r2SCAN0 gives sodium aluminum fluoride (Na3AlF6) in P21/c a formation energy of -3.5 eV per atom. In experiments on it, the formation enthalpy is -3283 kJ/mol (cryolite, 298.15 K).